Calculations on an In dopant on a N site in Ta4N5 (No. 87) (most stable of the symmetry-inequivalent sites) with RPBE on r2SCAN geometries (remark: not checked against measurements) yield a solution energy of In relative to bulk In and N2 of 5.83 eV.
Calculations on the etch step HCl(g) → Cl (on 1 Zn) + H (on 1 S), with the surface's Zn-S parted (HCl splitting its H-Cl bond, starting over Zn and S) on bare zinc-blende ZnS(110) (1.22 nm² supercell) with r2SCAN+rVV10 yield a ΔE_ZPE, adsorbed reactant to TS of -0.07 eV, a change in zero-point energy from the separated reactants to the transition state of -0.04 eV, a ΔE_ZPE of adsorption into the pre-reaction state of 0.04 eV and a vibrational zero-point correction to the product energy with respect to the infinitely separated reactants of 0.05 eV.
Calculations on substitutional Sb next to a native Si interstitial in Si-I (total magnetization (μB): 1 for q = 0, 0 for q = -1) with DFT (r2SCAN) (remark: it has rearranged away from the named sites) yield a ΔQ (0/-1) of 0.94 amu^½ Å and a max. atomic displacement, 0/-1 of 0.06 Å.
With LAK with a full core hole on r2SCAN geometries, we obtain for an O atom (neighbours Zn at 2.03 Å (which has 5 O), In at 2.04 Å (4 O), In at 2.13 Å (5 O); 2.52 Å from the defect) at an O vacancy (charge +2; the missing O was bonded to 3 In; nearest metals In at 2.2 Å, In at 2.3 Å, In at 2.6 Å, Ga at 3.3 Å and Zn at 3.7 Å) in amorphous InGaZnO4 of low density (4.75 g/cm³) (1 eV broadening, energy scale calibrated to ZnO's measured peak) (remark: not checked against measurements; a learned potential made the glass; includes a lasting rearrangement of the glass) an O K-edge XAS peak cross-section (1st of 5 peaks) of 0.32 Mb, a peak absorption cross section at the oxygen K edge (2nd peak out of 5) of 0.82 Mb, a photoabsorption cross-section σ at the 3rd of 5 O K-edge peaks of 0.79 Mb, a photoabsorption cross-section σ at O K-edge peak 4 of 5 of 0.64 Mb and a photoabsorption cross-section σ at O K-edge peak 5 of 5 of 0.52 Mb.
Calculations on gaseous InMe2(NMe3) (name: dimethyl(trimethylamine)indium) with CCSD(T)//ωB97X-D3(BJ) (remark: not checked against measurements) yield a first vertical ionization energy of 5.88 eV, an adiabatic IE of 4.93 eV, a vertical first electron affinity of 0.34 eV, an EA (adiabatic) of 0.85 eV and an anion VDE of 1.28 eV.
With LDA on r2SCAN+rVV10 geometries, we obtain for an MFM capacitor at V = 0 (film: Pca21 Hf0.5Zr0.5O2 (001), both electrodes: TiN (111) with N termination) (8 cation planes thick, ordered alloy, rock-salt TiN strained to fit the film, abrupt single-domain model, polarization counted from cubic fluorite, with 1/2 O added and 1/2 H added for each outermost cation at its top interface, polarized away from the top interface) (remark: not checked against measurements; an electrode reconstructed) an electric field across the film thickness (negative when opposing the polarisation) of 5.8 MV/cm.
Calculations on MgZnO2 (Pmc2₁) containing 6.6×10²⁰ cm⁻³ In dopants on Mg sites (In occupancy of 3.12% of the Mg sites) (ordered alloy, neutral dopants in a periodic supercell, undoped r2SCAN lattice parameters) with DFT (r2SCAN) (remark: the same calculation in HSE06 missed its lab check) yield a change in optical m* on switching on spin-orbit coupling for the pristine host in the rigid-band approximation (RBA) at the same n-type carrier density of 0.0 %.
Calculations on a free-standing (10-10) film of 6 cation layers cut from wurtzite (P63mc) ZnO (2×1 cell, bare, doped with 1 Mg for Zn per 34 Å² cell, dopants in the outermost cation layer) with r2SCAN+rVV10 (remark: not checked against measurements) yield a solution energy (taking up rock-salt MgO and giving off wurtzite ZnO) of 0.233 eV per Mg and a change in vacuum-level offset upon doping (face nearer the dopants minus far face) of 0.00 eV.